{"compound": "Hf(NH3)Br2* dissociation into HfBr2* and NH3* on the Hf/N-terminated HfN(100) surface", "method": "rev-vdW-DF2", "d(Hf–N) at the transition state for the bond being cleaved [angstrom]": 2.83, "transition-state imaginary-mode wavenumber with immobile slab atoms, sign dropped [1/cm]": 162, "net QTAIM charge on the adsorbate in the transition state [e]": -0.23, "ZPE correction to the forward barrier [eV]": -0.05}